Calculated properties

## rhombohedral PtIn2GeO6 in R3, +3.6% uniaxial strain along [0001]
DFT (LDA) results
mean atomic volume: 11.7 Å^3/atom